formula	symmetry	case	functional	remark	result	experiment
SnSi<sub>2</sub>Ge<sub>3</sub>	I-4m2	-	GGA-PBE	-	lattice parameter a 4.088 Å; unit cell dimension c 17.48 Å; ρ 4.466 g cm⁻³; average nearest-neighbor distance 2.481 Å	-
Ba2PbTi3O9	Cmm2	-	GGA-PBEsol	-	calculated bandgap energy 1.83 eV	-
Eu2Ru6Co9Ga2	R-3m	-	PBE+U	-	ΔH<sub>f</sub> 0.11 eV atom⁻¹	-
GeSiCSn	P3m1	+1.6% biaxial strain parallel to (0001)	r²SCAN	-	energy relative to the unstrained structure 7.104 meV per atom; mean in-plane stress σ<sub>∥</sub> (positive = tensile) 3.721 GPa	-
ordered W<sub>0.5</sub>Mo<sub>0.5</sub>S<sub>1.5</sub>Se<sub>0.5</sub>	P3m1	-3% biaxial strain parallel to (0001)	HSE06@PBE	-	calculated bandgap energy 1.30 eV	-
GeBiSbTe4	-	nanosheet	r2SCAN+rVV10	-	calculated E<sub>g</sub> (direct) 0.637 eV	-
ordered FeSn<sub>0.25</sub>Si<sub>0.75</sub>	R3	-	MACE-MPA-0 (machine-learned potential)	without LO-TO splitting	highest optical phonon frequency at Γ 343 cm-1	-
ordered AlP<sub>0.5</sub>As<sub>0.5</sub>	P3m1	-	r²SCAN	-	hole effective mass m<sub>h</sub>* harmonically averaged over directions 0.355 m_0	-
InGaS2	P-6m2	-	r2SCAN+D3(BJ)	-	electron effective mass m* 0.19 m_0	-
zirconium tungsten molybdenum nitride (ZrWMo<sub>4</sub>N<sub>6</sub>)	P3m1	uniaxial strain ε = -2.4% along [1-100]	GGA-PBEsol	-	lattice parameter a 2.818 Å; unit cell dimension c 17.24 Å; ρ 10.25 g cm⁻³; average nearest-neighbor distance 2.152 Å; shortest Mo–X distance (X in the first shell) 2.124 Å; maximum first-shell bond length around molybdenum 2.199 Å	-
CdZn3O4	-	sheet	GGA-PBEsol	-	calculated bandgap energy 0.94 eV	-
AgCuAl2	P4mm	-1.5% uniaxial strain along [100]	GGA-PBEsol	-	mean atomic volume 14.8 Å3/atom	-
rock salt InN	Fm-3m	-	GGA-PBEsol	-	ΔH<sub>f</sub> 0.14 eV atom⁻¹	InN (P63mc): formation enthalpy = -4.2 kcal/mol (298 K)
Hg<sub>2</sub>Cd<sub>5</sub>S<sub>6</sub>Te	R3m	-	Stillinger-Weber (force field)	-	mean atomic volume 26.1 Å3/atom	-
molybdenum rhenium sulfide (MoReS<sub>4</sub>)	-	2D slab	GGA-PBE	-	lowest zone-center optical phonon frequency (negative if imaginary) 109.3 cm-1	-
lithium chromium manganese oxide (Li<sub>5</sub>Cr<sub>4</sub>MnO<sub>10</sub>)	R-3m	-	PBE+U	-	lattice parameter a 2.978 Å; unit cell dimension c 72.77 Å	-
tungsten ruthenium iridium oxide (WRuIr<sub>2</sub>O<sub>8</sub>)	Pmmm	-	GGA-PBE	-	lattice parameter a 3.126 Å; b 6.482 Å; unit cell dimension c 6.562 Å; ρ 9.956 g cm⁻³; average nearest-neighbor distance 1.981 Å	-
defect chalcopyrite HgGa<sub>2</sub>S<sub>4</sub>	-	-	HSE06@PBE	-	calculated bandgap energy 2.49 eV	band gap = 2.79 eV (thiogallate, 300 K, indirect, optical)
CsGe<sub>3</sub>P<sub>3</sub>	Pmc2<sub>1</sub>	-	SevenNet-l3i5 (machine-learned potential)	doubtful: it relaxed to a cell whose proportions differ from the given one's by over 8%; without LO-TO splitting	highest optical phonon frequency at Γ 315 cm-1	-
Ru	-	-2.4% biaxial strain parallel to (11-20)	r²SCAN	-	density of states N(E) averaged over approximately E<sub>F</sub> ± 0.2 eV 0.746 states/eV per atom; average band velocity magnitude at E<sub>F</sub> 6.926 10⁵ m/s; energy relative to the unstrained structure 37.42 meV per atom; mean in-plane stress σ<sub>∥</sub> (positive = tensile) -18.62 GPa	-
ZrSn<sub>3</sub>S<sub>3</sub>Se<sub>5</sub>	Pm	-	PBE+D3(BJ)	-	calculated bandgap energy 0.00 eV	-
Al<sub>3</sub>As<sub>2</sub>Sb	Pm	-	GGA-PBE	-	hole effective mass m<sub>h</sub>* harmonically averaged over directions 0.216 m_0; arithmetic mean of the Voigt and Reuss shear moduli 35.41 GPa; polycrystalline Young's modulus (Hill) 88.74 GPa; Poisson's ratio ν<sub>H</sub> in the Hill approximation 0.253; hardness (Vickers, empirical estimate) 5.348 GPa	-
LaYCu2Sb4	P4mm	+1.2% uniaxial strain along [100]	r²SCAN	-	density of states N(E) averaged over approximately E<sub>F</sub> ± 0.2 eV 0.306 states/eV per atom; energy relative to the unstrained structure 1.073 meV per atom; stress along the uniaxial loading direction (positive for tension) 1.135 GPa	-
VRe4	Fmmm	-	GGA-PBE	-	density of states N(E) averaged over approximately E<sub>F</sub> ± 0.2 eV 0.948 states/eV per atom	-
NaAuCl2	P3m1	-	PBE+D3(BJ)	doubtful: the gap is so narrow that the bands may be inverted	hole effective mass m<sub>h</sub>* harmonically averaged over directions 0.271 m_0	-
Cu3Zn2	R-3m	+4.5% biaxial strain in the (0001) plane	PET-OMAD-S (machine-learned potential)	-	energy relative to the unstrained structure 26.87 meV per atom; mean in-plane stress σ<sub>∥</sub> (positive = tensile) 7.145 GPa	-
CdSTe<sub>4</sub>	Pmn2<sub>1</sub>	-	MACE-MPA-0 (machine-learned potential)	without LO-TO splitting	highest optical phonon frequency at Γ 271 cm-1	-
copper bismuth chloride (CuBiCl<sub>4</sub>)	C2/m	-	PBE+D3(BJ)	-	mean atomic volume 25.4 Å3/atom	-
cobalt zinc oxide (CoZnO<sub>3</sub>)	R-3	-	GGA-PBEsol	-	lattice parameter a 4.884 Å; unit cell dimension c 13.51 Å; ρ 6.150 g cm⁻³; average nearest-neighbor distance 1.878 Å; shortest O–X distance (X in the first shell) 1.855 Å; maximum first-shell bond length around oxygen 1.967 Å	-
RuCo2Ni	P4/mmm	-	optB88-vdW	-	density of states N(E) averaged over approximately E<sub>F</sub> ± 0.2 eV 1.463 states/eV per atom; average band velocity magnitude at E<sub>F</sub> 2.765 10⁵ m/s; spin polarization near E<sub>F</sub> 3.34 %; highest spin moment of any atom 1.268 μB	-
ordered GaTe<sub>0.5</sub>Se<sub>0.5</sub>	-	2D slab, uniaxial Δa/a<sub>0</sub> = +2%, with a the shortest lattice vector	GGA-PBE	doubtful	E<sub>vac</sub> − E<sub>CBM</sub> 4.47 eV	-
Sr2SnPbO6	I4/m	-	SevenNet-0 (machine-learned potential)	-	ΔH<sub>f</sub> -1.98 eV atom⁻¹	-